First-principles data

Within LDA, Co<sub>4</sub>Mn<sub>2</sub>SbSn (space group R-3m) is found to have a ΔE<sub>f</sub> of 0.0 eV per atom.